Computed values

When NH$_3$* + Cl* → NH$_2$* + HCl* on Ru(0001) (5.9 Cl/nm² precoverage) (lateral cell area: 1.02 nm²) is calculated with r2SCAN+rVV10//rev-vdW-DF2 (remark: the same calculation in rev-vdW-DF2 missed its lab check on clean surfaces' barriers), the E$_{act}$ vs. separately adsorbed reactants is 2.05 eV and the reverse activation energy relative to the separately adsorbed products is 0.51 eV.
We ran HSE06 on Mg$_\text{B}$-B$_\text{N}$ in h-boron nitride (at the measured lattice, charge 0, spin 1/2, about C1 symmetry, nucleus: N with 3 B at 1.44 to 1.45 Å, 3.15 Å from the atom with the most spin, mean of 2 alike) and found that its ¹⁴N isotropic hyperfine coupling constant is 3.55 MHz, its dipolar hyperfine coupling T of ¹⁴N (A∥ = A$_{iso}$ + 2T) is 1.18 MHz, its C$_Q$(¹⁴N) is -0.12 MHz, its quadrupole asymmetry parameter is 0.24, its local spin population from Voronoi analysis is 0.022 electrons and its integrated s spin density inside the atomic PAW sphere is 0.001 electrons.
When gaseous Ta(NtBu)H3 (name: (tert-butylimido)trihydridotantalum) is calculated with binary-encounter-Bethe (BEB) theory on G0W0 levels//ωB97X-D3(BJ) (remark: not checked against measurements), the Maxwellian-averaged ionization rate coefficient at an electron temperature of 2 eV is 5.1e-16 m³/s, the Maxwellian-averaged ionization rate coefficient at an electron temperature of 3 eV is 4.4e-15 m³/s, the Maxwellian-averaged ionization rate coefficient at an electron temperature of 5 eV is 2.9e-14 m³/s and the Maxwellian-averaged ionization rate coefficient at an electron temperature of 10 eV is 1.5e-13 m³/s.
We ran PBEsol on HSE06 geometries on In on Hf's site next to S on O's site in monoclinic HfO2 (space group P21/c) (charge 0, spin 1/2, on the O site with 3 Hf at a mean 2.08 Å, about C1 symmetry, nucleus: S with 1 In at 2.36 Å, 2 O at 2.36 to 2.62 Å and 3 Hf at 2.46 to 2.84 Å, part of the defect and with the most spin) (remark: this charge is never the stable one; the isotropic part lacks core polarization) and found that its ³³S hfcc a$_{iso}$ is 35.0 MHz and its dipolar part T of the ³³S hyperfine tensor (A∥ = A$_{iso}$ + 2T) is 46.0 MHz.
We ran binary-encounter-Bethe (BEB) theory on G0W0 levels//ωB97X-D3(BJ) on gaseous ZnEt(NEtMe) (name: ethyl(ethylmethylamido)zinc) (remark: this method missed its lab check) and found that its maximum of the total ionization cross section σ$_{ion}$(E) for electron collisions is 20.5 Å².
We ran rev-vdW-DF2 on an ordered monolayer of the carboxylic acid C7HF5O2 (R-COOH → RCOO* + ½ H2, R = pentafluorophenyl) on bare NiAl(110) (2.89 molecules per nm², 1 per cell) and found that its mean molecule–substrate bond count is 2 per molecule and its mean d(O_mol–Al_surf) is 1.89 Å.
We ran B3LYP-D4/C-PCM with no outer waters on [Pb(C$_2$O$_4$)$_2$]²⁻ dissolved in water (distorted pyramidal, with the ion at the apex, singlet, ligand bound by 4 carboxyl O; ligand, in any protonation state: oxalate) and found that its ZPVE is 131.7 kJ/mol and its number of atoms coordinated to Pb is 4.
When polar orthorhombic (Pca21) HfO2 with Sc on 6.25% of the cation sites and compensating vacancies on 1.56% of the O sites (clamped to the polar phase's (111) plane at +3% biaxial strain, in its own lowest orientation, one quasi-random Hf30Sc2O63 cell) is calculated with PBEsol (remark: not checked against measurements), the ΔE vs. polar Pca21 film is 0.0 meV per formula unit.
When a Si atom (bonded to 2 H and 2 I) of intact adsorbed SiH2I2 on bare β-Si3N4(0001) (coverage 0.67 per nm²) is calculated with HSE06 ΔSCF on r2SCAN+rVV10 geometries (remark: not checked against measurements; the surface is metastable, as it has a lower form; at best metastable, as a reacted form is lower), the Si 2p3/2 XPS chemical shift vs. Si bonded to 2 H and 2 I in SiH$_2$I$_2$ vapor is -0.07 eV.
When zinc blende ZnS (under no external stress) is calculated with r2SCAN, the lattice parameter a is 5.390 Å.
We ran r2SCAN on a freestanding (101) thin film (t = 1.65 nm) of tetragonal Pt$_2$Si (diplatinum silicide) (space group No. 139) ([010] transport at 300 K, 15 atomic layers, two Pt-terminated surfaces with an as-cut outer Pt–Si interlayer distance of 0.82 Å) (remark: not checked against measurements) and found that its G$_{ball}$/W is 9.89 G₀/nm, its ballistic conductance per unit cross-sectional area is 0.466 ×10¹⁵ S/m², its (G$_{bal}$/A)/(G$_{bal}$/A)_bulk is 0.937 and its bulk-normalized conductivity (CRTA, same τ as bulk) is 0.727.
We ran PBEsol on HSE06 geometries on Va$_\text{N}$-O$_\text{N}$ in GaN (gallium nitride) (charge +1, spin 1/2, about Cs symmetry, nucleus: N with 4 Ga at 1.94 Å, 4.83 Å from the atom with the most spin, mean of 2 alike) and found that its ¹⁴N isotropic hyperfine coupling constant is 15.2 MHz, its dipolar hyperfine coupling T of ¹⁴N (A∥ = A$_{iso}$ + 2T) is 1.74 MHz, its C$_Q$(¹⁴N) is 0.38 MHz and its local spin population from Voronoi analysis is 0.039 electrons.